compound & case & theory & remark & result \\
\hline
H-passivated Si(110) & reaction CH3(g) + H* → CH4(g) (abstraction by a radical) at a surface Si atom, periodic cell with a 1.25 nm² cross section & r2SCAN+rVV10 & - & change in the cell's outward dipole (at the transition state, from the surface before the step) 0.06 e Å; Hirshfeld charge of the reacting Si atom (at the transition state) 0.06 e; Hirshfeld charge of the reacting H atom (at the transition state) -0.05 e; Hirshfeld charge of the reacting C atom (at the transition state) -0.10 e; change in the cell's outward dipole (after the step, with any gaseous product gone, from the surface before the step) -0.01 e Å \\
hydrogen-terminated germanium (110) with one Ge-H bond per top-layer atom & etch step (*Ge)(*GeH)2GeH + H2(g) → (*Ge)(*GeH)GeH2 + *GeH2 (H2 breaking the Ge-Ge chain bond), periodic slab with a lateral area of 1.36 nm² & r2SCAN+rVV10 & - & change in the cell's outward dipole (at the transition state, from the surface before the step) 0.02 e Å; change in the cell's outward dipole (with the products adsorbed, from the surface before the step) -0.02 e Å \\
Cl-covered Si(001)-2×1 & reaction AsH3(g) + Cl* → AsH2* + HCl(g) (exchange with a surface group; the two bonds swap partners) at a surface Ge atom next to Si, 2.36 nm² cell & r2SCAN+rVV10 & - & change in the cell's outward dipole (after the step, with any gaseous product gone, from the surface before the step) 0.19 e Å \\
AlN(0001) face with θ_OH = 3/4 and θ_H$_2$O = 1/4 on the topmost Al sites & etch step *Al + *OH + HBr(g) → *Al-Br + H2O(g) (HBr turning OH into H2O), periodic slab with a lateral area of 1.00 nm² & r2SCAN+rVV10 & other bonds change too; the polar slab has an unscreened field; the surface is metastable, as it has a lower form & change in the cell's outward dipole (after the step, with any gaseous product gone, from the surface before the step) -0.12 e Å \\
β-Si$_3$N$_4$(0001) slab capped with 6.0 NH$_2$/nm² and 6.0 NH/nm² & etch step (*N)2(*NH)Zr(NH2) + HF(g) → (*N)2(*NH)ZrF + NH3(g) (HF replacing NH2; Zr in place of the reacting Si atom; the site also has a dative bond to *NH), periodic slab with a lateral area of 1.50 nm² & r2SCAN+rVV10 & the saddle covers only a later part of the step; the saddle may be that of another motion & change in the cell's outward dipole (at the transition state, from the surface before the step) -0.12 e Å \\
H-terminated InP(001)-(2×2) & reaction InCl(g) → InCl* (adsorption of a growth species), one H on each dimer, 1.39 nm² cell & r2SCAN+rVV10 & - & change in the cell's outward dipole (with the molecule adsorbed, from the slab before adsorption) 0.12 e Å \\
(101) surface of α-cristobalite SiO$_2$ with a single-silanol density of 4.9 nm⁻² & etch step (*O)2HfF2 + HF(g) + H2O(g) → (*O)HfF3 + *OH + H2O(g) (HF breaking the Hf-O back bond, with H2O as the proton's relay; once the site has reacted with 1 HF; Hf in place of the reacting Si atom; the site also has a dative bond to *OH), periodic slab with a lateral area of 1.63 nm² & r2SCAN+rVV10 & - & change in the cell's outward dipole (after the step, with any gaseous product gone, from the surface before the step) 0.10 e Å \\
4H-SiC(000$\bar{1}$) with hydrogen surface termination & neutral O atom on C's site, periodic cell with a 0.98 nm² cross section & r2SCAN+rVV10 & a state is metallic, and so sensitive to the k-mesh & change in the cell's outward dipole (with O in the top atomic layer, without that site's H, from the slab with O in the fifth atomic layer) 0.10 e Å \\
α-Al$_2$O$_3$ (0001) surface without adsorbates & etch step PF3(g) → F (on 1 Al) + PF2 (on 1 Al and 1 O) (PF3 breaking its P-F bond), periodic slab with a lateral area of 1.37 nm² & r2SCAN+rVV10 & - & change in the cell's outward dipole (with the products adsorbed, from the surface before the step) -0.27 e Å \\
clean rutile SnO$_2$(110) surface & etch step CH3Cl(g) → CH3 (on 1 O) + Cl (on 1 Sn) (CH3Cl breaking its C-Cl bond), periodic slab with a lateral area of 1.29 nm² & r2SCAN+rVV10 & sensitive to the slab's thickness & change in the cell's outward dipole (with the products adsorbed, from the surface before the step) 0.19 e Å \\
unpassivated GaAs(110) surface & etch step HBr(g) → Br (on 1 Ga) + H (on 1 As) (HBr splitting its H-Br bond, starting over Ga and As), periodic slab with a lateral area of 1.35 nm² & r2SCAN+rVV10 & - & change in the cell's outward dipole (with the products adsorbed, from the surface before the step) -0.21 e Å \\
adsorbate-free InP(110) & reaction Ga (adatom) + In (top layer) → Ga (top layer) + In (adatom) (incorporation of an adatom), periodic cell with a 1.47 nm² cross section & r2SCAN+rVV10 & - & change in the cell's outward dipole (with Ga in the top layer, and the In atom that it displaced as an adatom nearby, from the slab with Ga as an adatom) 0.00 e Å \\
H-covered AlN(0001)-2×2 with N adatoms & neutral Y atom on Al's site, periodic cell with a 1.00 nm² cross section & r2SCAN+rVV10 & - & change in the cell's outward dipole (with Y in the top atomic layer (a covered site), from the slab with Y in the fifth atomic layer) -0.33 e Å; change in the cell's outward dipole (with Y in the top atomic layer (a site that bears an adatom), from the slab with Y in the fifth atomic layer) 0.20 e Å; change in the cell's outward dipole (with Y in the third atomic layer, from the slab with Y in the fifth atomic layer) 0.07 e Å \\
pristine amorphous InGaZnO$_4$ & etch step CF3I(g) → CF3 (on 1 O) + I (on 2 Zn) (CF3I breaking its C-I bond), periodic slab with a lateral area of 1.16 nm² & r2SCAN+rVV10 & one patch of a glass that a learned potential made & change in the cell's outward dipole (with the products adsorbed, from the surface before the step) 0.06 e Å \\
otherwise H-terminated 4H-SiC(000$\bar{1}$) & reaction H(g) + SiH2Cl* → SiH2* + HCl(g) (abstraction by a radical) at a surface C atom, next to one H-capped C atom, supercell area 0.98 nm² & r2SCAN+rVV10 & - & change in the cell's outward dipole (at the transition state, from the surface before the step) -0.03 e Å; change in the cell's outward dipole (after the step, with any gaseous product gone, from the surface before the step) 0.13 e Å \\
hydroxylated wurtzite ZnO(0001), with 5.6 bridging OH per nm² & etch step *Zn + *OH + HBr(g) → *Zn-Br + H2O(g) (HBr turning OH into H2O), periodic slab with a lateral area of 1.08 nm² & r2SCAN+rVV10 & the polar slab has an unscreened field & change in the cell's outward dipole (after the step, with any gaseous product gone, from the surface before the step) -0.59 e Å \\
adsorbate-free InP(110) & reaction Al (adatom) + In (top layer) → Al (top layer) + In (adatom) (incorporation of an adatom), periodic cell with a 1.47 nm² cross section & r2SCAN+rVV10 & - & change in the cell's outward dipole (with Al in the top layer, and the In atom that it displaced as an adatom nearby, from the slab with Al as an adatom) 0.04 e Å \\
GaN(10-10), with one F on each top Ga and one H on each top N & etch step *NH + HCl(g) → Cl (on 1 Ga) + *NH-H (HCl splitting its H-Cl bond), 0.99 nm² cell & r2SCAN+rVV10 & - & change in the cell's outward dipole (with the products adsorbed, from the surface before the step) -0.09 e Å \\
H-covered diamond(111) & neutral Ge atom on C's site, periodic cell with a 0.88 nm² cross section & r2SCAN+rVV10 & - & change in the cell's outward dipole (with Ge in the top atomic layer, from the slab with Ge in the eighth atomic layer) -0.01 e Å; change in the cell's outward dipole (with Ge in the second atomic layer, from the slab with Ge in the eighth atomic layer) 0.03 e Å; change in the cell's outward dipole (with Ge in the third atomic layer, from the slab with Ge in the eighth atomic layer) -0.01 e Å; change in the cell's outward dipole (with Ge in the fourth atomic layer, from the slab with Ge in the eighth atomic layer) -0.01 e Å \\
pristine anatase TiO$_2$(101) & etch step PF3(g) → F (on 1 Ti) + PF2 (on 1 O and 1 Ti) (PF3 breaking its P-F bond), periodic slab with a lateral area of 1.16 nm² & r2SCAN+rVV10 & - & change in the cell's outward dipole (with the products adsorbed, from the surface before the step) -0.23 e Å \\
adsorbate-free AlN(11$\bar{2}$0) & neutral Ge atom on Al's site, periodic cell with a 1.07 nm² cross section & r2SCAN+rVV10 & the reference has a trapped carrier, so it depends on that one's depth & change in the cell's outward dipole (with Ge in the top atomic layer, from the slab with Ge in the fifth atomic layer) 0.79 e Å; change in the cell's outward dipole (with Ge in the second atomic layer, from the slab with Ge in the fifth atomic layer) 0.55 e Å; change in the cell's outward dipole (with Ge in the third atomic layer, from the slab with Ge in the fifth atomic layer) 0.40 e Å; change in the cell's outward dipole (with Ge in the fourth atomic layer, from the slab with Ge in the fifth atomic layer) 0.19 e Å \\
amorphous Si$_2$N$_2$O with 1.7 × 10¹⁴ NH$_2$/cm², 3.4 × 10¹⁴ OH/cm² and 3.4 × 10¹⁴ NH/cm² & etch step (*NH)(*O)SiF2 + H2O(g) → (*NH)SiF2(OH) + *OH (H2O breaking the Si-O back bond; once the site has reacted with 1 HF), at the Si that starts bonded to F at 1.58, F at 1.60, O at 1.62 and N at 1.68 Å, whose 1.62 Å bond breaks, 1.18 nm² cell & r2SCAN+rVV10 & its edge-sharing tetrahedra may be unusually reactive; one patch of a glass that a learned potential made; one site of one small amorphous model; the surface is metastable, as it has a lower form & change in the cell's outward dipole (with the products adsorbed, from the surface before the step) -0.18 e Å \\
unpassivated MgO(100) surface & etch step Br2(g) → Br (on 1 Mg) + Br (on 1 O) (Br2 breaking its Br-Br bond), periodic slab with a lateral area of 1.41 nm² & r2SCAN+rVV10 & the product is barely a minimum & change in the cell's outward dipole (with the products adsorbed, from the surface before the step) -0.94 e Å \\